DFT results

We ran r2SCAN+U on Li4Mn3Sn5O16 (Cm) and found that its volume is 11.4 A^3/atom.